DFT results

compound; space group; theory; result
orthorhombic Ba3 Ga2 Pt2; Immm, #71; DFT (r2SCAN); "interband contribution to ε2 at 3 eV 7.7; interband contribution to ε2 at 5 eV 6.1"
Ti2Si3; Fmmm; DFT (r2SCAN); "interband contribution to ε2 at 0.5 eV 68; interband contribution to ε2 at 0.75 eV 46; interband contribution to ε2 at 1 eV 35; interband contribution to ε2 at 1.25 eV 31; interband contribution to ε2 at 1.5 eV 29; interband contribution to ε2 at 2 eV 19"
Zr2Se; C2/m; DFT (r2SCAN); "interband contribution to ε2 at 3 eV 9.5; interband contribution to ε2 at 5 eV 8.7"
tetragonal Ca2 Mg1 Ni4 Sb3; P-4m2, #115; DFT (r2SCAN); "interband contribution to ε2 at 3 eV 6.9; interband contribution to ε2 at 5 eV 6.4"
orthorhombic As2 K2 Na1 Sn1; Ibam, #72; r2SCAN+rVV10; "interband contribution to ε2 at 3 eV 5.4; interband contribution to ε2 at 5 eV 8.1"
orthorhombic Pt1 Rh2 Sb1; Immm, #71; DFT (r2SCAN); "interband contribution to ε2 at 3 eV 12; interband contribution to ε2 at 5 eV 8.0"
Pd8CuAl2; C2/m; DFT (r2SCAN); "interband contribution to ε2 at 3 eV 10; interband contribution to ε2 at 5 eV 5.0"
monoclinic Cu1 La2 Rh1; P21/m, #11; DFT (r2SCAN); "interband contribution to ε2 at 3 eV 15; interband contribution to ε2 at 5 eV 7.5"
orthorhombic Al2 Bi1 Ca6; Immm, #71; DFT (r2SCAN); "interband contribution to ε2 at 0.5 eV 53; interband contribution to ε2 at 0.75 eV 27; interband contribution to ε2 at 1 eV 21; interband contribution to ε2 at 1.25 eV 22; interband contribution to ε2 at 1.5 eV 18; interband contribution to ε2 at 2 eV 13"
monoclinic Cu1 Pt2 Rh2; C2/m, #12; DFT (r2SCAN); "interband contribution to ε2 at 0.5 eV 165; interband contribution to ε2 at 0.75 eV 127; interband contribution to ε2 at 1 eV 120; interband contribution to ε2 at 1.25 eV 95; interband contribution to ε2 at 1.5 eV 59; interband contribution to ε2 at 2 eV 29"
monoclinic La2 Ni1 Zn1; P21/m, #11; DFT (r2SCAN); "interband contribution to ε2 at 3 eV 11; interband contribution to ε2 at 5 eV 5.0"
Pt2Ge3; P63/mmc; DFT (r2SCAN); "interband contribution to ε2 at 3 eV 15; interband contribution to ε2 at 5 eV 7.7"
Mg6Ir5Cu; Cmmm; DFT (r2SCAN); "interband contribution to ε2 at 3 eV 7.9; interband contribution to ε2 at 5 eV 5.9"
rhombohedral Ga2 Mg3 Zn7; R-3m, #166; DFT (r2SCAN); "interband contribution to ε2 at 0.5 eV 147; interband contribution to ε2 at 0.75 eV 112; interband contribution to ε2 at 1 eV 89; interband contribution to ε2 at 1.25 eV 68; interband contribution to ε2 at 1.5 eV 44; interband contribution to ε2 at 2 eV 29"
rhombohedral Al5 Cu12 Y2; R-3m, #166; DFT (r2SCAN); "interband contribution to ε2 at 0.5 eV 137; interband contribution to ε2 at 0.75 eV 81; interband contribution to ε2 at 1 eV 50; interband contribution to ε2 at 1.25 eV 32; interband contribution to ε2 at 1.5 eV 18; interband contribution to ε2 at 2 eV 12"
orthorhombic Ge1 Se4 Y5; Immm, #71; DFT (r2SCAN); "interband contribution to ε2 at 0.5 eV 25; interband contribution to ε2 at 0.75 eV 6.4; interband contribution to ε2 at 1 eV 3.2; interband contribution to ε2 at 1.25 eV 2.7; interband contribution to ε2 at 1.5 eV 2.4; interband contribution to ε2 at 2 eV 4.4"
Mg2Pt5Ge; Pbam; DFT (r2SCAN); "interband contribution to ε2 at 3 eV 13; interband contribution to ε2 at 5 eV 6.7"
tetragonal Ag1 Pt5 Zn4; P4/mmm, #123; DFT (r2SCAN); "interband contribution to ε2 at 3 eV 10; interband contribution to ε2 at 5 eV 5.7"
AuSbTe; P3m1; r2SCAN+rVV10; "interband contribution to ε2 at 0.5 eV 105; interband contribution to ε2 at 0.75 eV 182; interband contribution to ε2 at 1 eV 79; interband contribution to ε2 at 1.25 eV 52; interband contribution to ε2 at 1.5 eV 43; interband contribution to ε2 at 2 eV 21"
monoclinic C1 Ti1 Zr1; C2/m, #12; DFT (r2SCAN); "interband contribution to ε2 at 0.5 eV 45; interband contribution to ε2 at 0.75 eV 36; interband contribution to ε2 at 1 eV 26; interband contribution to ε2 at 1.25 eV 26; interband contribution to ε2 at 1.5 eV 22; interband contribution to ε2 at 2 eV 13"
tetragonal Ag4 Al1 Ba2 Zn3; P-4m2, #115; DFT (r2SCAN); "interband contribution to ε2 at 3 eV 4.2; interband contribution to ε2 at 5 eV 3.9"
monoclinic La1 Mg3 Zn2; C2/m, #12; DFT (r2SCAN); "interband contribution to ε2 at 3 eV 11; interband contribution to ε2 at 5 eV 3.8"
monoclinic Ag8 In1 Zn2; C2/m, #12; DFT (r2SCAN); "interband contribution to ε2 at 3 eV 5.9; interband contribution to ε2 at 5 eV 3.2"
cubic Ni1 Ti3; Pm-3n, #223; DFT (r2SCAN); "interband contribution to ε2 at 0.5 eV 92; interband contribution to ε2 at 0.75 eV 70; interband contribution to ε2 at 1 eV 50; interband contribution to ε2 at 1.25 eV 44; interband contribution to ε2 at 1.5 eV 42; interband contribution to ε2 at 2 eV 27"